individual Pd atom on a free-standing 1H-MoTe2 membrane with a single-atom Mo vacancy, where it lands, in a periodic sheet of 62 atoms by HSE06+rVV10 on r2SCAN+rVV10 geometries => energy of the highest occupied state referenced to the atom-side vacuum level -5.04 eV, LUMO energy referenced to vacuum at the atom-bearing face -4.33 eV
the gas-phase silylation SiF4 + Si2H6 → SiH3SiF3 + SiH3F by ωB97X-D3(BJ) => Si–F bond distance (reacting bond, first reactant) 1.57 Å, Si–F Mayer bond order in the first reactant (reacting bond) 1.20, q_Hirshfeld(Si) in the first reactant 0.69 e, r_Si–Si (reacting bond, reactant 2) 2.33 Å, Mayer bond order of the reactive silicon–silicon bond in reactant 2 0.95, net atomic charge of the reacting Si in reactant 2 by Hirshfeld partitioning 0.2 e
β-Si3N4(0001) with 6.0 × 10¹⁴ cm⁻² OH and 6.0 × 10¹⁴ cm⁻² NH, reaction O-H* + HfI4 → O-HfI3* + HI, 1.50 nm² cell by optB88-vdW//r2SCAN+rVV10 (remark: r2SCAN+rVV10 missed its lab check on barriers; a lower path may exist; includes a surface proton's move; the slab has a lower form) => activation barrier relative to the adsorbed state 1.57 eV
amorphous In-Ga-Zn oxide (In:Ga:Zn = 1:1:2), Zn atom (bonded to 4 O; 3.68 Å from the defect) at an O vacancy (charge 0; the missing O was bonded to 2 Ga and 1 Zn; nearest metals Ga at 1.4 Å, Ga at 1.4 Å, Zn at 2.1 Å, In at 3.1 Å and Zn at 3.2 Å) by r²SCAN (remark: not checked against measurements; a learned potential made the glass; with the core hole its sign may differ) => initial-state Zn 1s core-level binding energy shift relative to the Zn average in the defect-free film -0.06 eV, initial-state Zn 1s core-level binding energy shift relative to the same atom in the defect-free structure 0.06 eV
bare Si(100) p(2×2) surface with tilted dimers, Se atom (in HSe; bonded to H, and to Si of the surface) of reacted H2Se (split into HSe (on Si) and H (on Si)), coverage 0.85 per nm² by PBEsol ΔSCF on r2SCAN+rVV10 geometries (remark: its lab check passed, but had no case like this; its calibration, in a metal, may not carry over; other products may be lower) => Se 3d5/2 core ionization energy (relative to the vacuum level of the surface with no adsorbate, calibrated using one experimental peak) 59.29 eV
amorphous InGaZnO4 (cooled at 3 K/ps), O atom (bonded to 1 In, 1 Ga and 1 Zn; 2.66 Å from the defect) at interstitial H (charge -1; as a hydroxyl; nearest metals Zn at 2.4 Å, Ga at 2.5 Å, In at 2.6 Å, In at 2.7 Å and Zn at 3.0 Å) by LAK on r2SCAN geometries (remark: such values missed their lab check; a learned potential made the glass; it may ionize in a larger cell; metals trap two of the electrons, and in HSE06 such forms are almost never as stable as charge +1; includes a lasting rearrangement of the glass) => ¹⁷O quadrupole coupling constant (C_Q) 2.25 MHz
antipolar Pbca HfO2 (010) slab in vacuum (6 cation layers), indexed on a 10.0 × 5.2 × 5.0 Å cell, at +1.5% biaxial strain, bare by one-shot HSE06 on r2SCAN+rVV10 orbitals and geometries (remark: not checked against measurements; the k-mesh can miss a band edge) => bulk-referenced electron affinity (average of the two surfaces) 3.28 eV
shorted MIM capacitor with a wurtzite AlN(0001) dielectric and Ta(110) electrodes, 8 cation planes thick, bcc Ta strained to fit the film, abrupt single-domain model by PBEsol with a finer k-mesh on r2SCAN+rVV10 geometries (remark: the same calculation in HSE06 missed its lab check) => Φn (P pointing away from the interface) 1.69 eV, conduction-band offset from the electrode Fermi level (P toward the interface) 2.26 eV, Φp (P pointing away from the interface) 2.55 eV, hole Schottky barrier height with polarization pointing toward the interface 1.98 eV
CoSi growth by thermal ALD from the tetramethylethylenediamine complex Co(tmeda)Cl2 followed by Si3H8 on a CoSi(100) surface terminated by both Co and Si, doses: 10 Pa for 2 s then 100 Pa for 10 s, with 5 s purges, tmeda: tetramethylethylenediamine by a mean-field microkinetic model on optB88-vdW//rev-vdW-DF2 (worse than guessing on published processes) (remark: this model missed its lab check; growth from the precursor alone may be false; the precursor already loosens a ligand as it lands; the model has no sink for the precursor's carbon, so any that stays limits growth; some by-products' volatility is assumed; self-limited growth, off the film's composition) => net growth per cycle (GPC) of Co at 200 °C 8.6 atoms/nm², net growth per cycle (GPC) of Si at 200 °C 17 atoms/nm²
L12 ScGa3 (Pm-3m, cubic), r2SCAN structure by r2SCAN + Boltzmann transport with a constant mean free path (remark: this method missed its lab check) => apparent carrier conc. n_Hall at 295 K (from magnitude of avg. RH) 3.70 ×10²² cm⁻³, Hall mobility μH at 295 K per nanometer of mean free path 1.83 cm² V⁻¹ s⁻¹
amorphous HfO2 film on amorphous Al2O3, O vacancy (charge -2; 0.5 Å into the amorphous Al2O3 from the interface; nearest its centre are Al at 1.5 Å, Hf at 2.1 Å and Al at 2.3 Å) in a stack by PBEsol on HSE06 geometries (remark: atoms' shifts narrowly missed their lab check; one small model of the interface) => Al 2p ΔBE due to the defect (initial state, single atom, r = 1.5 Å from the defect centre) -0.53 eV, Hf 4f ΔBE due to the defect (initial state, single atom, r = 2.1 Å from the defect centre) -0.96 eV, Al 2p ΔBE due to the defect (initial state, single atom, r = 2.3 Å from the defect centre) -0.35 eV, defect-induced O 1s XPS binding energy shift in the initial-state approximation for an atom located 2.6 Å from the center of the defect, ranked 3rd of the 3 types there in descending order of value -0.42 eV, initial-state contribution to the defect-induced O 1s binding-energy shift ΔEB of an individual atom 2.6 Å from the defect center (algebraically 2nd highest of 3 distinct shifts at that distance) -0.09 eV, initial-state O 1s BE shift due to the defect for the atom with the highest of 3 distinct values 2.6 Å from its center 0.10 eV
indium(III) nitride, interstitial oxygen atom by HSE06 (remark: an unsure finite-size correction; a charge may not be stable; a lower state may be missing; this method missed its lab check) => charge-state transition level (+/2+) referenced to the VBM 0.03 eV, charge-state transition level (+/2+) under the CBM 0.65 eV
the bcc Mo(110) / 3 atomic planes of Ta-terminated rock-salt TaN(111) / hcp Ru(0001) junction, listed from the bottom up, matched at 10:9:12 surface cells, strained by up to 2.5%, each crystal's close-packed rows turned from the last one's by 0° then 29° by PBEsol + Landauer transport (remark: the same calculation in r2SCAN missed its lab check on sharp joins of pure metals; an idealized interface) => areal resistance 1.62 fΩ m², ⟨R⟩ for electrons impinging from the bottom Mo lead 63.0 %, 1 − T̄ for electrons incident from the upper Ru (T̄ = mean transmission probability) 75.0 %, Landauer conductance per unit cross-sectional area 0.4273 ×10¹⁵ S/m²
*SiBr3Cl → *SiBr2Cl + *Br on t-MoSi2(112) (tetragonal phase, Si-terminated) by rev-vdW-DF2 (remark: not checked against measurements) => energy of reaction with all species adsorbed separately -1.57 eV
one NH3 molecule on free-standing monolayer h-BN with a ten-atom hole (two fused rings) whose 8 rim atoms each carry one H, the relaxed defect's two sides differ, and one is called the upper by rev-vdW-DF2 on r2SCAN+rVV10 geometries (remark: r2SCAN+rVV10 missed its lab check on the few such cases measured) => adsorption energy (in its physisorption well on the upper side, negative if bound) -0.330 eV
ruthenium monosilicide (Pm-3m, cubic), interstitial fluorine atom, most stable site, F next to 1 Si, host Si displaced off the lattice sites, F taken from F2 gas by RPBE on rescaled r2SCAN geometries (remark: not checked against measurements) => solution energy without ZPE correction 2.66 eV, energy of solution corrected for zero-point vibrations using r2SCAN frequencies 2.71 eV